{"compound": "otherwise H-passivated Si(001)-(2×1) surface", "system": "band of the Ge-Si stretch of SiH3 bonded to Ge (mixed with the motion of the slab's own bonds; one mode per cell) at the reacting site after the step SiH4(g) → SiH3* + H* (at the two atoms of one dimer (bare Si and bare Ge)), 2.4 nm² supercell", "method": "r2SCAN+rVV10", "remark": "not checked against measurements; this method's intensities are noisy on Si and Ge, and weak ones by twofold or more; the product may have lower forms", "I_IR per cell (E ⊥ surface) [km/mol]": 0.0}
{"compound": "α-cristobalite SiO2(101) slab bearing 4.9 single silanols (≡Si-OH) per square nanometer of surface", "system": "band of the O-H stretch of weakly hydrogen-bonded OH bonded to Si (2 modes per cell) at the reacting site after the step O-H* + SiPh(OMe)3 → O-SiPh(OMe)2* + MeOH, 1.6 nm² supercell", "method": "DFT-PBEsol", "remark": "not checked against measurements; the product may have lower forms", "I_IR per cell (E ⊥ surface) [km/mol]": 6.6}